Calculated properties

At the HSE level, the (112̄0) trigonal ordered Ge₀.₇₅Si₀.₂₅ surface [#156] (H-passivated thin film, t = 11.8 Å) shows a computed band gap of 1.55 eV.